Computed values

Task: estimate the PBEsol+D3(BJ) result for Ag3As [Pmmn].
Answer: theoretical band gap 0.00 eV

Task: estimate the r2SCAN-L result for BBaBrO3Pb [P3] (+2.4% biaxial strain in the (0001) plane).
Answer: theoretical band gap 4.08 eV

Q: What does HISS+SOC give for PtS3SeTi [P3m1] (-0.8% biaxial strain in the (0001) plane)?
A: The theoretical band gap is 0.79 eV.

Task: estimate the DFT-LDA result for AuIrS2 [R-3m].
Answer: theoretical band gap 0.88 eV

Task: estimate the WC result for NbVN2 [Imm2].
Answer: theoretical band gap 0.00 eV

Task: estimate the HLE16 result for Hf3S8Sr2 [C2/m].
Answer: theoretical band gap 1.99 eV

Q: What does rVV10 give for F2O6P2Te [P-3] (+1% biaxial strain in the (0001) plane)?
A: The theoretical band gap is 3.54 eV.

Q: What does HSE06 hybrid DFT give for GeLi2PbS3Se [Cm] (+1% biaxial strain in the (010) plane)?
A: The theoretical band gap is 2.75 eV.

Task: estimate the PBEsol+DMFT result for BiHfNi [F-43m] (-1.5% biaxial strain in the (110) plane).
Answer: theoretical band gap 0.00 eV

Task: estimate the r2SCAN+rVV10 result for MgO3Sn [C2/m].
Answer: theoretical band gap 2.79 eV
As measured, MgO3Sn (phase not stated) has an optical gap of 3.38 eV (film, direct allowed, spray-deposited from 1:1 Mg:Sn solution, annealed at 500 C, Tauc plot).

Task: estimate the HSE06 hybrid DFT result for AuMgSe4Zn2 [I-42m] (+2.4% biaxial strain in the (001) plane, other dimensions held).
Answer: theoretical band gap 0.00 eV

Q: What does HSE06 hybrid DFT give for Mo3Ru [P4/mmm]?
A: The theoretical band gap is 0.00 eV.
Experiment gives Mo3Ru (A15, Pm-3n) a band gap of 0 eV (a metal, no gap).

Q: What does HSE12 give for AlHfNi6 [P-6m2] (on the lattice of HfNi6Sn)?
A: The theoretical band gap is 0.00 eV.

Task: estimate the GFN1-xTB (tight binding) result for wurtzite SiGe [P63mc].
Answer: theoretical band gap 0.46 eV
When Si0.5Ge0.5 (alloy, amorphous) is measured, the optical gap is 1.43 eV (film, hydrogenated a-Si,Ge:H, about 50 at.% Ge, magnetron sputtered, Tauc plot).

Q: What does WC give for BiMg2SbSr [P3m1]?
A: The theoretical band gap is 0.85 eV.

Q: What does HSEsol give for Ag2MgSc [Fm-3m] (on the lattice of MgScCu2)?
A: The theoretical band gap is 0.00 eV.